Computed values

With r2SCAN+U, we obtain for FeSbO4 [Cmmm] a free path beyond which half of the heat is carried at 300 K by the Boltzmann equation in r2SCAN+U of 58.6 nm and a share of the heat-carrying phonons' scattering that is by four-phonon collisions at 300 K by the Boltzmann equation in r2SCAN+U of 4.0 %.
With r2SCANh, we obtain for Hf2ON2 [P1] an electronic permittivity of 6.12, a lowest optical vibration at Γ of 98 cm⁻¹ and a highest vibration at Γ, with the longitudinal shift of 812 cm⁻¹.
With r2SCAN, we obtain for Al8BiAs7 [F-43m] a lattice thermal conductivity in its best direction at 300 K by the Boltzmann equation in r2SCAN of 37.71 W/(m K).
Calculations on Ni2(TeO3)Cl2 [P21/m] with Boltzmann equation in r2SCAN+U+rVV10 (remark: without scattering by spins) yield a lattice thermal conductivity in its worst direction at 300 K by the Boltzmann equation in r2SCAN+U of 1.86 W/(m K), a ratio of the best direction's lattice thermal conductivity to the worst's at 300 K by the Boltzmann equation in r2SCAN+U of 2.73 and a mean lattice thermal conductivity in r2SCAN+U with dispersion forces at 300 K of 3.85 W/(m K).